First-principles data

At the r2SCAN on r2SCAN+rVV10 geometries level, a surface Ru atom (bonded to 9 Ru, and to Zn of the adsorbate; level with the adsorbate-free surface's top heavy atom; one of 3 alike) beside the adsorbed product of the step ZnEt* → Zn* + Et* (earlier: ZnEt2 dissociates at its bond to Et) on bare Ru(0001) (coverage 0.99 per nm²) (remark: the product may have lower forms) shows a Bader charge of Ru (ground state) of -0.13 e and a Bader charge of Ru (with the core hole, counting its charge) of -0.40 e.